Simulation summary

According to HSE06 on r²SCAN geometries, an O atom (bonded to 1 In, 1 Ga and 1 Zn; 3.10 Å from the defect) at interstitial H (charge +1; as a hydroxyl; nearest metals In at 2.6 Å, In at 2.7 Å, In at 2.7 Å, Zn at 2.7 Å and Zn at 3.6 Å) in InGaZnO4 in a low-density amorphous state at 5.24 g/cm³ (remark: such values missed their lab check; a learned potential made the glass) has a quadrupole coupling C_Q of ¹⁷O of 4.39 MHz.